Simulation summary

Migration of the Hf interstitial in zinc-blende ZnS (+2 charge state) was studied in DFT (r2SCAN) (remark: this method missed its lab check), where its ΔE<sub>m</sub> for three-dimensional migration equals 0.76 eV.

The (0001) surface of Au5Sn (space group R32) (ending in 3 Au over Au2Sn) was studied in DFT (r2SCAN), where its WF equals 5.2 eV.

Within hybrid DFT (HSE06), the v<sub>Ti</sub>-v<sub>O</sub> associate in anatase titanium(IV) oxide (space group I4<sub>1</sub>/amd, tetragonal) (remark: the host may rearrange around v_O–v_Ti(+1)) is found to have a trap level E<sub>t</sub> − E<sub>v</sub> (-2/+1) of 1.70 eV and a trap depth E<sub>c</sub> − E<sub>t</sub> (-2/+1) of 1.95 eV.

The (110) facet of Ba<sub>2</sub>ZrS<sub>4</sub> (space group I4/mmm, tetragonal) (a half-occupied layer of S termination above Ba<sub>2</sub>ZrS<sub>2</sub>, from the bulk band edges) was studied in hybrid DFT (HSE06), where its CBM depth below vacuum equals 4.8 eV.